Calculations on Fe2CoNi in P2/m with r2SCAN yield a total magnetic moment per atom of 2.15 μB/atom. With r2SCAN, we obtain for Zn3GaAl5 in P3m1 a total magnetic moment per atom of 0.00 μB/atom. With r2SCAN+rVV10, we obtain for Cs4OCl2 in #65 a total magnetic moment per atom of 0.00 μB/atom. Calculations on In4P2Te2Se in #44 with r2SCAN+rVV10 yield a total magnetic moment per atom of 0.00 μB/atom. Calculations on La2Rh5PtB4 in #47 with r2SCAN yield a total magnetic moment per atom of 0.00 μB/atom. With HSE06, we obtain for CsLiGa2S2Cl4 in #1 a total magnetic moment per atom of 0.00 μB/atom. With r2SCAN+rVV10, we obtain for Pb4Bi3 in #148 a total magnetic moment per atom of 0.00 μB/atom. Calculations on KTl2La3Se6 in #164 with r2SCAN yield a total magnetic moment per atom of 0.00 μB/atom. Calculations on TaNiB2 in #12 with PBEsol yield a total magnetic moment per atom of 0.00 μB/atom. With r2SCAN+rVV10, we obtain for Au3SbS3 in R3c a total magnetic moment per atom of 0.00 μB/atom. With r2SCAN, we obtain for Sm3ThP4 in Cmmm (remark: 4f moments left out) a total magnetic moment per atom of 0.00 μB/atom. Calculations on HgV2O6 in #12 with r2SCAN yield a total magnetic moment per atom of 0.00 μB/atom. Calculations on GeP in #160 with r2SCAN yield a total magnetic moment per atom of 0.00 μB/atom. With r2SCAN, we obtain for W2IrB2 in #58 a total magnetic moment per atom of 0.00 μB/atom. With HSE06, we obtain for orthorhombic BaSi2 in Pnma a total magnetic moment per atom of 0.00 μB/atom. With r2SCAN, we obtain for AcCoC2 in P41 a total magnetic moment per atom of 0.00 μB/atom. Calculations on Cs5SnAs3 in #62 with r2SCAN+rVV10 yield a total magnetic moment per atom of 0.00 μB/atom. With PBEsol, we obtain for Al20Si4P15 in #51 a total magnetic moment per atom of 0.00 μB/atom. With r2SCAN, we obtain for BaOs4B4 in P42/n a total magnetic moment per atom of 0.00 μB/atom. Calculations on La3Ga2AlCr2O12 in #142 with r2SCAN yield a total magnetic moment per atom of 0.00 μB/atom. Calculations on WSi2As4 in P-6m2 with r2SCAN yield a total magnetic moment per atom of 0.00 μB/atom. With r2SCAN+rVV10, we obtain for CuGaGe2P4 in #121 a total magnetic moment per atom of 0.00 μB/atom. Calculations on Na5Ba2Te2 in #129 with r2SCAN yield a total magnetic moment per atom of 0.00 μB/atom. Calculations on AlSiAsO5 in P-1 with r2SCAN yield a total magnetic moment per atom of 0.00 μB/atom. With r2SCAN, we obtain for Mg4NiSb in #64 a total magnetic moment per atom of 0.00 μB/atom. Calculations on SrPb3Se4 in #221 with r2SCAN+rVV10 yield a total magnetic moment per atom of 0.00 μB/atom. With r2SCAN, we obtain for Ba3Tm2Lu2O9 in #146 (remark: 4f moments left out) a total magnetic moment per atom of 0.00 μB/atom. Calculations on BaRuO4 in #62 with r2SCAN yield a total magnetic moment per atom of 0.00 μB/atom. With HSEsol, we obtain for CrNbO4 in P-1 a total magnetic moment per atom of 0.00 μB/atom. Calculations on Mg3Ti5N8 in #166 with r2SCAN yield a total magnetic moment per atom of 0.00 μB/atom. With r2SCAN+rVV10, we obtain for AgInTeSe in #24 a total magnetic moment per atom of 0.00 μB/atom. With r2SCAN, we obtain for Co2Pd3O9 in #2 a total magnetic moment per atom of 0.00 μB/atom.